First-principles data

| Crystal | Space group | Case | Theory | Remark | Result |
|---|---|---|---|---|---|
| L10 CuAu | - | - | PBEsol | - | D(E) averaged from about 0.2 eV below to about 0.2 eV above E_F 0.293 states/eV per atom; Drude ħω_p (rms average over x, y and z) 8.841 eV; in-plane Drude plasma frequency 8.979 eV; unscreened plasma frequency along c 8.559 eV; ρ_0λ averaged over transport directions 7.743 10⁻¹⁶ Ω m²; resistivity–mean free path product in the basal plane 7.359 10⁻¹⁶ Ω m² |
| Co₂Mn | P3̄m1 | - | MEAM (force field) | - | wavenumber of the lowest-lying optical phonon at the Brillouin zone centre (negative if imaginary) 108.6 cm^-1 |
| Ni₂PdIrSi₂Ge₂ | Pm | +0.75% biaxial strain in the (001) plane | PBEsol | - | V/N 13.9 Å3/atom |
| lithium nitride hydride (Li₄NH) | I4₁/a | +1% biaxial strain in the (100) plane | PBEsol | - | effective mass of electrons 0.47 mₑ |
| hafnium disulfide (HfS₂) | - | 2D form, +0.75% biaxial strain in its plane | SevenNet-0 (machine-learned potential) | - | strain energy per atom 1.122 meV atom⁻¹; average in-plane stress (tensile positive) 0.617 N/m |
| Be₄CdSSe₄ | Imm2 | - | PBEsol | - | bulk modulus B 75 GPa |
| InCu₂ScO₄ | P3̄m1 | +3% biaxial strain in the (0001) plane | r²SCAN | - | mean in-plane normal stress in the tension-positive convention 5.932 GPa |
| BiTlBr₄ | Cmmm | - | PBEsol | - | heat of formation -0.86 eV atom⁻¹ |
| Ni₂Co₂FeAl₃ | I4mm | +0.8% uniaxial strain along [100] | PBEsol | - | D(E) averaged from about 0.2 eV below to about 0.2 eV above E_F 0.563 states/eV per atom; electron spin polarization in an energy window around E_F -21.55 %; max. atomic spin moment m_s 2.764 μB; strain energy per atom 0.478 meV atom⁻¹; uniaxial stress (tension positive) 2.058 GPa |
| CdSiN₂ | R3m | - | PBEsol | without LO-TO splitting | highest-frequency Γ mode without LO–TO splitting 1061 cm^-1 |
| W₂AlCuO₈ | C2/c | - | PET-OMat-S (machine-learned potential) | - | wavenumber of the lowest-lying optical phonon at the Brillouin zone centre (negative if imaginary) 83.69 cm^-1 |
| cassiterite (tin dioxide) | - | -0.8% uniaxial strain along [001] | MACE-MPA-0 (machine-learned potential) | - | strain energy per atom 0.665 meV atom⁻¹; uniaxial stress (tension positive) -2.123 GPa |